DFT-r2SCAN run on amorphous Co53Fe27Hf14Si6 (remark: a learned potential made the glass) finished: harmonic vibrational heat capacity per unit mass at 500 K = 0.331 J/(g K), harmonic vibrational heat capacity per unit mass at 600 K = 0.334 J/(g K)